{"compound": "amorphous phase of Al2O3", "system": "one H2O molecule, solute at rest in its lowest-energy site in one amorphous cell, centred 1.59 Å from the nearest atom of the solute-free host, minimum solute–host separation r(H–O) = 1.64 Å", "method": "r²SCAN+rVV10", "remark": "a learned potential made the glass; bonds of the glass change; for the intact gas, which may also react with the glass", "7th highest harmonic eigenfrequency of the guest with the glass immobilised [cm^-1]": 490, "8th highest harmonic eigenfrequency of the guest with the glass immobilised [cm^-1]": 290, "9th highest harmonic eigenfrequency of the guest with the glass immobilised [cm^-1]": 280}
{"compound": "interstitial H in amorphous In2O3", "system": "mean over sites", "method": "DD-PBE0 + transition-state theory with r²SCAN prefactors", "remark": "a learned potential made the glass; not checked against measurements", "log10(rate/s⁻¹) at T = 100 °C, Grotthuss-type proton hop from O to O with the lowest barrier, charge +1": 6.5, "log10(rate/s⁻¹) at T = 250 °C, Grotthuss-type proton hop from O to O with the lowest barrier, charge +1": 8.4, "log10(rate/s⁻¹) at T = 400 °C, Grotthuss-type proton hop from O to O with the lowest barrier, charge +1": 9.3}
{"compound": "amorphous TiO2 with 4.1 OH per nm²", "system": "reaction O-[C3H9Si]* + MoCl5 → O-MoCl4* + [C3H9Si]Cl at a full inhibitor layer of (dimethylamino)trimethylsilane (bound by SiMe3(NMe2) + H* → SiC3H9* + C2H7N; 3.4 per nm²), 1.46 nm² cell, gas at 10 Pa", "method": "transition-state theory on HSE06-D3(BJ)//r²SCAN+rVV10", "remark": "not checked against measurements; a surface atom is drawn up, over an unknown barrier; an unconfirmed saddle; one patch of a glass that a learned potential made; other bonds change too; with estimated vibrations", "log10 of the net rate per site in s⁻¹ at 250 °C, ignoring competing reactions": -4.2, "log10 of the net rate per site in s⁻¹ at 400 °C, ignoring competing reactions": -3.5, "log10 of the net rate per site in s⁻¹ at 550 °C, ignoring competing reactions": -3.1}
{"compound": "silicon vacancy on the silicon-terminated (211) face of Ta2Si in the CuAl2 structure", "system": "lowest-energy surface reconstruction found within the (1×1) cell", "method": "r²SCAN", "remark": "not checked against measurements; this form of the face wouldn't be stable in equilibrium", "effective formation energy (stoichiometric bulk reference, 300 °C) [eV]": 0.33}
{"compound": "amorphous In-Ga-Zn oxide (In:Ga:Zn = 4:2:3)", "system": "O atom (bonded to 2 In and 1 Zn; 3.22 Å from the defect) at an O vacancy (charge 0; the missing O was bonded to 1 In, 1 Ga and 1 Zn; nearest metals In at 1.4 Å, Zn at 1.9 Å, Zn at 2.7 Å, Ga at 3.1 Å and In at 3.4 Å)", "method": "HSE06 on r²SCAN geometries", "remark": "such values missed their lab check; a learned potential made the glass", "¹⁷O quadrupolar coupling constant C_Q [MHz]": -3.25}
{"compound": "wurtzite aluminum nitride", "space_group": "P63mc, no. 186", "system": "Al-site vanadium, q = +2, defect density 1×10²⁰ cm⁻³, without phonon-carrier scattering, orientational average", "method": "HSE06 (partly with r²SCAN force constants) + T-matrix and Boltzmann transport", "remark": "the same calculation in r2SCAN missed its lab check on dopants that give free carriers; the defect's scattering is probably a little low", "relative decrease in lattice thermal conductivity κL at 300 K [%]": 38, "excess thermal resistivity at 300 K [m K/kW]": 1.8}
{"compound": "MoSi2", "space_group": "I4/mmm", "system": "(100) surface, C11b structure, 16.0 Å slab, relaxed in the 1×1 cell, cut between atomic planes 1.60 Å apart, with Mo and Si outermost on both sides", "method": "r²SCAN", "work function [eV]": 4.8, "lab value": "MoSi2 (I4/mmm): work function = 4.5 eV (approximate mid-value of reported values)"}
{"compound": "NiSi", "space_group": "Pnma", "system": "free-standing 1.11 nm thick (001) film, 16 atomic layers, both faces Si-terminated and cut 0.59 Å above the next Ni layer", "method": "RPBE on rescaled r²SCAN geometries", "remark": "this method missed its lab check on elements' work functions", "work function Φ [eV]": 4.37}
{"compound": "amorphous SiO2 film surface with an areal OH density of 4.1/nm²", "system": "reaction OH* + MeSH → SMe* + H2O (MeSH = methanethiol), surface cell area 1.45 nm²", "method": "r²SCAN+rVV10", "remark": "one patch of a glass that a learned potential made; the reference surface relaxed to a lower form; the slab has a lower form", "Si-S distance of the bond formed in the reaction, in the product geometry [Å]": 2.10, "H-O distance of the bond formed in the reaction, in the product geometry [Å]": 0.97}
{"compound": "MoP", "space_group": "P-6m2", "system": "free-standing 1.12 nm thick (10-10) film, 8 atomic layers, unlike faces with the top one P-terminated, with 9.7 Cl atoms/nm² adsorbed in an ordered layer on the top face", "method": "PBEsol + non-self-consistent spin-orbit coupling on rescaled r²SCAN geometries", "Fermi-level DOS normalized per conductor atom [states/(eV atom)]": 0.540}
{"compound": "clean Ge(001)-(2×1)", "system": "reaction SiH2(g) → SiH2* (addition to dangling bonds; the Si atom bridges the two sites) at neighbouring atoms of two dimers in one row (bare Ge and bare Ge), 2.56 nm² supercell", "method": "r²SCAN+rVV10", "remark": "a structure isn't fully relaxed", "ΔZPE of reaction (separated reactants → product) [eV]": 0.15}
{"compound": "adsorbate reaction SiCl* + H* ⟶ HCl* + Si* on the (111) surface of copper", "method": "harmonic transition-state theory on rev-vdW-DF2", "remark": "this method missed its lab check on barriers; only an estimate, as no saddle converged", "log10 k_fwd (s⁻¹ per site, unit coverages) at 200 °C": -2.2, "log10 k_fwd (s⁻¹ per site, unit coverages) at 300 °C": 0.5, "log10 k_fwd (s⁻¹ per site, unit coverages) at 400 °C": 2.4, "log10 of the reverse rate coefficient in s⁻¹ per surface site at 300 °C, for unit coverages of the reacting species": 10.8}